HSE06 hybrid DFT predicts that Sr3Ta4O13 (space group P2_1) has a calculated VBM–CBM gap of 4.45 eV. r2SCAN meta-GGA gives LiYAlPN4 (space group I-4) a magnetization M of 0.00 μB per atom. r2SCAN meta-GGA gives Mo2S3 (space group P2_1/m) (remark: the magnetic order is undecided) a magnetization M of 0.03 μB per atom. r2SCAN meta-GGA predicts that Li8Ba3Ca3Si4N12 (space group P2) has an electronic contribution to the dielectric constant from r2SCAN of 4.98.